Simulation summary

crystal & space group & system & theory & result \\
\hline
B19 PtNb & - & uniaxially strained by -1.6% along [001] & SevenNet-0 (machine-learned potential) & mean atomic volume 16.6 Å³/atom \\
tetragonal Rh-Ni-Al-In compound Rh4Ni2AlIn5 & I4/mmm & - & r2SCAN meta-GGA & density of electronic states g(E) within roughly 0.4 eV on either side of the Fermi level 0.424 states/eV per atom \\